{"compound": "KNaCd2Sb2", "space_group": "P-3m1", "system": "Cs substituting for K, 1 in 4", "method": "r2SCAN+D3(BJ)-ATM+SOC", "remark": "doubtful: it includes the strain energy of another functional's geometry", "substitution energy [eV]": -0.05}